## pristine molybdenum (110) substrate, C atom (in C6H18HfN3; bonded to 3 H and N; C-N 1.47 Å; one of 5 alike) of the adsorbed product of the step Hf(NMe2)4 → Hf(NMe2)3* + NMe2*, coverage 0.89 per nm²
PBEsol ΔSCF on r2SCAN+rVV10 geometries results
remark: not checked against measurements; the product may have lower forms
core-level C 1s binding-energy shift (relative to C bonded to 3 H and N in gaseous Hf(NMe2)4, a mean over 8 such atoms, after adding the adsorbate-free surface's work function): -0.63 eV